When the (001) face of CuPtSb (space group Cmce) (film thickness 6.4 Å) is calculated with r2SCAN, the E_surf is 1.25 J m⁻².
When the (100) face of Cs2ZnSnTe4 (space group I-42m) (film thickness 4.5 Å) is calculated with HSE12s+SOC, the theoretical minimum direct band gap is 2.205 eV.
When a Ta_Hf center in MgHfZrZn (space group P4mm) (1 of 8 replaced) is calculated with optB88-vdW, the electronic DOS in a window of about ±0.4 eV centered on the Fermi energy is 0.724 states/eV per atom.
We ran r2SCAN on a neutral V_Y center (14-fold site) in Y5Ru4Ga (space group P4/mmm) (supercell of 40 atoms) and found that its largest host-atom relaxation distance is 2.936 Å.
We ran HSE06 on the (10-10) face of ScHf2N3 (space group P-3m1) (film thickness 11.0 Å) (remark: doubtful: it includes the strain energy of another functional's geometry) and found that its E_surf is 3.03 J m⁻².
When the (11-20) surface of In3AlN4 (space group R-3m) (8.0 Å film) is calculated with HSE06, the EA is 4.72 eV.
We ran PBEsol on an Ir_Co center (8-fold site) in FeCo3Al2 (space group P4/mmm) (1 of 12 replaced) (remark: doubtful: the average over energy may be far from the value at the Fermi level itself, and can even change the other way) and found that its electronic DOS in a window of about ±0.4 eV centered on the Fermi energy is 0.466 states/eV per atom and its spin polarization P close to the Fermi level is -11.60 %.
We ran PET-MAD-S 1.6 (machine-learned potential) on SnGeSeTe (space group R3m) (remark: doubtful: it relaxed to a cell whose proportions differ from the given one's by over 8%) and found that its incompressibility is 27 GPa.
We ran r2SCAN on the (100) face of LuCoH3 (space group Cmcm) (film thickness 3.5 Å) and found that its net spin moment is 0.20 μB/atom.
When a neutral Au vacancy (next to 5 In and 1 Sb) in Au4In3Sb (space group I4/mmm) (32-atom cell, from the pure elements) is calculated with OFR2 (remark: doubtful: it includes the strain energy of another functional's geometry), the ΔE_f is 0.73 eV.
We ran r2SCAN+rVV10 on a neutral W_Ta center (6-fold site) in TaWS3Te (space group P1) (supercell of 24 atoms) and found that its mean outward relaxation of the nearest neighbours around the defect is -0.029 Å and its largest host-atom relaxation distance is 0.034 Å.
We ran MACE-MPA-0 (machine-learned potential) on the (10-11) face of Cu3Ge (space group P63/mmc) (film thickness 12.2 Å) and found that its E_surf is 1.13 J m⁻².
When Rh5CoAl4 (space group P4/mmm) is calculated with PBEsol, the C13 is 169.0 GPa, the C33 is 310.8 GPa, the C44 is 128.6 GPa, the highest spin magnetic moment among all atomic sites is 2.083 μB, the ν (Hill average) is 0.288 and the polycrystalline P-wave velocity is 6.430 km/s.
When the (11-20) face of V4AuSiC2 (space group P-6m2) (film thickness 7.3 Å) is calculated with PBEsol, the E_vac − E_F is 4.16 eV.
When a neutral Fe vacancy in Ca2FeIrO6 (space group C2/m) (40-atom cell) is calculated with optPBE-vdW (remark: not the ground state; doubtful), the electronic DOS in a window of about ±0.4 eV centered on the Fermi energy is 0.596 states/eV per atom, the spin polarization P close to the Fermi level is 14.33 %, the net magnetic moment of the simulation cell (spin only) is 9.13 μB and the highest spin magnetic moment among all atomic sites is 3.628 μB.
When a neutral Zr_Cr center in ZrTi3CrC5 (space group R3m) (supercell of 40 atoms) is calculated with r2SCAN, the mean outward relaxation of the nearest neighbours around the defect is 0.116 Å and the largest host-atom relaxation distance is 0.128 Å.